compound  symmetry  method  energy of formation [eV/atom]
ScRhCuZn  F-43m  DFT (PBEsol)  -0.46